HSE03 gives BaGeMoO$_6$ (P312, No. 149) a theoretical E$_g$^dir of 2.702 eV.
HSE06@PBE gives a sheet of BN (-1.5% biaxial strain in its plane) a theoretical E$_g$^dir of 6.247 eV.
PBE0@PBE gives Al$_2$Ga$_4$PAs$_5$ (Cm, No. 8) (biaxial ε$_∥$ = +3%, (100) plane) a theoretical E$_g$^dir of 1.783 eV.
DFT-PBEsol gives Rb2ScAgCl6 (P4/mmm) (+2% uniaxial strain along [110]) a theoretical E$_g$^dir of 2.198 eV.
HSE06@PBE predicts that Al$_2$Ga$_2$SbAs$_3$ (Cm, No. 8) (biaxial ε$_∥$ = +0.75%, (010) plane) has a theoretical E$_g$^dir of 1.060 eV.
HSE06@PBE predicts that β-NaS (ε$_{biax}$ = +3% in the (11$\bar{2}$0) plane, all other strains zero) has a theoretical E$_g$^dir of 2.237 eV.
DFT-PBE gives AlIn$_3$Sc$_2$N$_6$ (Fmmm, No. 69) ([010], [001] shear strain component = +2.25%) a theoretical E$_g$^dir of 1.020 eV.
HSE06@PBE predicts that TaLaBa$_2$O$_6$ (C2/m, No. 12) has a theoretical E$_g$^dir of 5.507 eV.
HSE06@PBE predicts that Al$_3$Ga$_3$P$_5$As (P3m1, No. 156) (ε$_{biax}$ = +1% in the (0001) plane, all other strains zero) has a theoretical E$_g$^dir of 2.077 eV.
DFT-HSE06 gives LuYH$_6$O$_6$ (P$\bar{6}$, No. 174) a theoretical E$_g$^dir of 5.643 eV.
DFT-HSE06 predicts that SnTiS$_4$ (P3m1, No. 156) has a theoretical E$_g$^dir of 1.365 eV.
rev-vdW-DF2 predicts that Sn$_2$Cd$_2$S$_3$Se (Pm, No. 6) (remark: doubtful: the gap is so narrow that the bands may be crossed or inverted) has a theoretical E$_g$^dir of 0.257 eV.